Calculated properties

Task: estimate the r²SCAN+rVV10 result for Ba2Sr4Sb3F2 (I4/mmm).
Answer: Sr-site V_zz 4.21 ×10²¹ V/m², Sr quadrupolar asymmetry parameter η_Q 0.24, absolute value of the nuclear quadrupole coupling constant of strontium 31.1 MHz, highest ν_NQR(Sr) 5.15 MHz, F-site V_zz -2.03 ×10²¹ V/m² and F quadrupolar asymmetry parameter η_Q 0.00

Task: estimate the r²SCAN+rVV10 result for C12H12CaN2O8 (P2_1/c).
Answer: Ca-site V_zz 1.58 ×10²¹ V/m², Ca quadrupolar asymmetry parameter η_Q 0.51, absolute value of the nuclear quadrupole coupling constant of calcium 1.56 MHz, highest ν_NQR(Ca) 0.325 MHz, N-site V_zz 4.18 ×10²¹ V/m² and N quadrupolar asymmetry parameter η_Q 0.10

Task: estimate the r²SCAN result for Tm3Cu4Sn4 (Immm).
Answer: Cu-site V_zz -1.84 ×10²¹ V/m², Cu quadrupolar asymmetry parameter η_Q 0.71, absolute value of the nuclear quadrupole coupling constant of copper 9.76 MHz and highest ν_NQR(Cu) 5.27 MHz

Task: estimate the r²SCAN+U result for AgCuScCl6 (C2/c).
Answer: Ag-site V_zz -6.93 ×10²¹ V/m², Ag quadrupolar asymmetry parameter η_Q 0.16, Cu-site V_zz -15.9 ×10²¹ V/m², Cu quadrupolar asymmetry parameter η_Q 0.00, absolute value of the nuclear quadrupole coupling constant of copper 84.6 MHz and highest ν_NQR(Cu) 42.3 MHz

Task: estimate the r²SCAN+rVV10 result for K2CaCu2Cl6 (C2/m).
Answer: K-site V_zz -0.72 ×10²¹ V/m², K quadrupolar asymmetry parameter η_Q 0.39, absolute value of the nuclear quadrupole coupling constant of potassium 1.05 MHz, highest ν_NQR(K) 0.536 MHz, Ca-site V_zz -1.02 ×10²¹ V/m² and Ca quadrupolar asymmetry parameter η_Q 0.56

Q: What does r²SCAN give for CsGeON (Pca2_1)?
A: The N-site V_zz is -7.49 ×10²¹ V/m², the N quadrupolar asymmetry parameter η_Q is 0.09, the absolute value of the nuclear quadrupole coupling constant of nitrogen is 3.70 MHz and the highest ν_NQR(N) is 2.86 MHz.

Task: estimate the r²SCAN+rVV10 result for Cs3AuPo (P6_3/m).
Answer: Cs-site V_zz -5.50 ×10²¹ V/m², Cs quadrupolar asymmetry parameter η_Q 0.32, absolute value of the nuclear quadrupole coupling constant of cesium 0.456 MHz, highest ν_NQR(Cs) 0.097 MHz, Po-site V_zz -9.42 ×10²¹ V/m² and Po quadrupolar asymmetry parameter η_Q 0.00

Q: What does r²SCAN+rVV10 give for Cs2KTlCl4 (P2/m)?
A: The K-site V_zz is 0.76 ×10²¹ V/m², the K quadrupolar asymmetry parameter η_Q is 0.06, the absolute value of the nuclear quadrupole coupling constant of potassium is 1.11 MHz, the highest ν_NQR(K) is 0.556 MHz, the Tl-site V_zz is 2.96 ×10²¹ V/m² and the Tl quadrupolar asymmetry parameter η_Q is 0.34.

Q: What does r²SCAN give for BaMg2Au4Al (R-3m)?
A: The Ba-site V_zz is -3.74 ×10²¹ V/m², the Ba quadrupolar asymmetry parameter η_Q is 0.00, the absolute value of the nuclear quadrupole coupling constant of barium is 21.3 MHz, the highest ν_NQR(Ba) is 10.7 MHz, the Mg-site V_zz is 0.97 ×10²¹ V/m² and the Mg quadrupolar asymmetry parameter η_Q is 0.00.

Task: estimate the r²SCAN result for ScZr2Ti2 (P4/mbm).
Answer: Sc-site V_zz 2.63 ×10²¹ V/m², Sc quadrupolar asymmetry parameter η_Q 0.00, absolute value of the nuclear quadrupole coupling constant of scandium 14.0 MHz, highest ν_NQR(Sc) 3.00 MHz, Zr-site V_zz -4.52 ×10²¹ V/m² and Zr quadrupolar asymmetry parameter η_Q 0.37

Q: What does r²SCAN give for Sc3RhGa3Ge2 (P-62m)?
A: The Sc-site V_zz is 1.25 ×10²¹ V/m², the Sc quadrupolar asymmetry parameter η_Q is 0.26, the absolute value of the nuclear quadrupole coupling constant of scandium is 6.67 MHz, the highest ν_NQR(Sc) is 1.42 MHz, the Rh-site V_zz is 3.30 ×10²¹ V/m² and the Rh quadrupolar asymmetry parameter η_Q is 0.00.

Q: What does r²SCAN give for Ti5RhPd4 (P4/mmm)?
A: The Rh-site V_zz is 6.23 ×10²¹ V/m² and the Rh quadrupolar asymmetry parameter η_Q is 0.00.

Task: estimate the r²SCAN+rVV10 result for ReBrCl6 (C2/c).
Answer: Re-site V_zz 3.40 ×10²¹ V/m², Re quadrupolar asymmetry parameter η_Q 0.69, absolute value of the nuclear quadrupole coupling constant of rhenium 159 MHz, highest ν_NQR(Re) 44.3 MHz, Br-site V_zz 129 ×10²¹ V/m² and Br quadrupolar asymmetry parameter η_Q 0.01

Q: What does r²SCAN give for Mg11Ni4In9 (Cmmm)?
A: The Ni-site V_zz is 0.75 ×10²¹ V/m², the Ni quadrupolar asymmetry parameter η_Q is 0.27, the absolute value of the nuclear quadrupole coupling constant of nickel is 2.93 MHz and the highest ν_NQR(Ni) is 1.48 MHz.

Q: What does r²SCAN give for La3Rh2AgIn3 (P-62m)?
A: The La-site V_zz is -8.27 ×10²¹ V/m², the La quadrupolar asymmetry parameter η_Q is 0.51, the absolute value of the nuclear quadrupole coupling constant of lanthanum is 41.2 MHz, the highest ν_NQR(La) is 8.59 MHz, the Rh-site V_zz is 13.0 ×10²¹ V/m² and the Rh quadrupolar asymmetry parameter η_Q is 0.00.

Q: What does r²SCAN give for HfNi5Si (P4/mmm)?
A: The Hf-site V_zz is 3.01 ×10²¹ V/m², the Hf quadrupolar asymmetry parameter η_Q is 0.00, the absolute value of the nuclear quadrupole coupling constant of hafnium is 245 MHz, the highest ν_NQR(Hf) is 52.5 MHz, the Si-site V_zz is 1.50 ×10²¹ V/m² and the Si quadrupolar asymmetry parameter η_Q is 0.00.

Task: estimate the r²SCAN+rVV10 result for Ba6AuAs2P (P21/c).
Answer: As-site V_zz 4.76 ×10²¹ V/m², As quadrupolar asymmetry parameter η_Q 0.57, absolute value of the nuclear quadrupole coupling constant of arsenic 35.8 MHz, highest ν_NQR(As) 18.9 MHz, P-site V_zz 2.47 ×10²¹ V/m² and P quadrupolar asymmetry parameter η_Q 0.15

Q: What does r²SCAN+rVV10 give for SnBr4 (P21/c)?
A: The Sn-site V_zz is -0.61 ×10²¹ V/m² and the Sn quadrupolar asymmetry parameter η_Q is 0.85.

Q: What does r²SCAN give for Ca2PtAg (P2_1/m)?
A: The Ag-site V_zz is -6.53 ×10²¹ V/m² and the Ag quadrupolar asymmetry parameter η_Q is 1.

Q: What does r²SCAN+U give for CaNi2O(PO4)2 (Pnma)?
A: The Ca-site V_zz is 2.40 ×10²¹ V/m², the Ca quadrupolar asymmetry parameter η_Q is 0.87, the absolute value of the nuclear quadrupole coupling constant of calcium is 2.37 MHz and the highest ν_NQR(Ca) is 0.466 MHz.

Q: What does r²SCAN give for LaMgSi (C2/m)?
A: The La-site V_zz is 5.11 ×10²¹ V/m², the La quadrupolar asymmetry parameter η_Q is 0.51, the absolute value of the nuclear quadrupole coupling constant of lanthanum is 25.4 MHz, the highest ν_NQR(La) is 5.30 MHz, the Mg-site V_zz is -0.44 ×10²¹ V/m² and the Mg quadrupolar asymmetry parameter η_Q is 0.65.

Q: What does r²SCAN give for Na6(SO4)2ClF (Fm-3m)?
A: The O-site V_zz is 13.5 ×10²¹ V/m², the O quadrupolar asymmetry parameter η_Q is 0.00, the absolute value of the nuclear quadrupole coupling constant of oxygen is 8.36 MHz, the highest ν_NQR(O) is 2.51 MHz and the F-site V_zz is 0.00 ×10²¹ V/m².

Task: estimate the r²SCAN result for LaPt2Sn (P63/mmc).
Answer: La-site V_zz -7.54 ×10²¹ V/m², La quadrupolar asymmetry parameter η_Q 0.00, absolute value of the nuclear quadrupole coupling constant of lanthanum 37.5 MHz, highest ν_NQR(La) 8.05 MHz, Sn-site V_zz 12.1 ×10²¹ V/m² and Sn quadrupolar asymmetry parameter η_Q 0.00

Task: estimate the r²SCAN+rVV10 result for FrAs4O6I (P6/mmm).
Answer: Fr-site V_zz -0.27 ×10²¹ V/m², Fr quadrupolar asymmetry parameter η_Q 0.00, As-site V_zz -24.1 ×10²¹ V/m², As quadrupolar asymmetry parameter η_Q 0.00, absolute value of the nuclear quadrupole coupling constant of arsenic 181 MHz and highest ν_NQR(As) 90.5 MHz

Q: What does r²SCAN give for Na2SrZrF8 (I-4)?
A: The Sr-site V_zz is -0.29 ×10²¹ V/m², the Sr quadrupolar asymmetry parameter η_Q is 0.00, the absolute value of the nuclear quadrupole coupling constant of strontium is 2.13 MHz, the highest ν_NQR(Sr) is 0.355 MHz, the Zr-site V_zz is -3.33 ×10²¹ V/m² and the Zr quadrupolar asymmetry parameter η_Q is 0.00.

Task: estimate the r²SCAN result for Li3Ce2ScSe6 (C2/m).
Answer: Sc-site V_zz -0.18 ×10²¹ V/m², Sc quadrupolar asymmetry parameter η_Q 0.48, absolute value of the nuclear quadrupole coupling constant of scandium 0.957 MHz and highest ν_NQR(Sc) 0.200 MHz

Q: What does r²SCAN+rVV10 give for BaGaBi2 (C2/c)?
A: The Ba-site V_zz is -2.59 ×10²¹ V/m², the Ba quadrupolar asymmetry parameter η_Q is 0.40, the absolute value of the nuclear quadrupole coupling constant of barium is 14.8 MHz, the highest ν_NQR(Ba) is 7.58 MHz, the Ga-site V_zz is 1.50 ×10²¹ V/m² and the Ga quadrupolar asymmetry parameter η_Q is 0.76.

Task: estimate the r²SCAN+rVV10 result for CaSnP (P4/nmm).
Answer: P-site V_zz 7.68 ×10²¹ V/m² and P quadrupolar asymmetry parameter η_Q 0.00

Q: What does r²SCAN give for Zr2Pt2Al (P4/mbm)?
A: The Zr-site V_zz is 7.60 ×10²¹ V/m², the Zr quadrupolar asymmetry parameter η_Q is 0.32, the absolute value of the nuclear quadrupole coupling constant of zirconium is 32.3 MHz, the highest ν_NQR(Zr) is 9.51 MHz, the Al-site V_zz is 1.60 ×10²¹ V/m² and the Al quadrupolar asymmetry parameter η_Q is 0.00.

Q: What does r²SCAN give for YMnPt6 (P4/mmm)?
A: The Y-site V_zz is -0.52 ×10²¹ V/m², the Y quadrupolar asymmetry parameter η_Q is 0.00, the Mn-site V_zz is -0.27 ×10²¹ V/m², the Mn quadrupolar asymmetry parameter η_Q is 0.00, the absolute value of the nuclear quadrupole coupling constant of manganese is 2.17 MHz and the highest ν_NQR(Mn) is 0.652 MHz.

Q: What does r²SCAN give for CaNiCu2 (R3m)?
A: The Ca-site V_zz is -3.76 ×10²¹ V/m², the Ca quadrupolar asymmetry parameter η_Q is 0.00, the absolute value of the nuclear quadrupole coupling constant of calcium is 3.71 MHz, the highest ν_NQR(Ca) is 0.796 MHz, the Ni-site V_zz is 2.97 ×10²¹ V/m² and the Ni quadrupolar asymmetry parameter η_Q is 0.00.

Task: estimate the r²SCAN result for ordered MnCoGe0.25Si0.75 (Pm).
Answer: Ge-site V_zz 6.71 ×10²¹ V/m², Ge quadrupolar asymmetry parameter η_Q 0.26, absolute value of the nuclear quadrupole coupling constant of germanium 31.8 MHz and highest ν_NQR(Ge) 5.28 MHz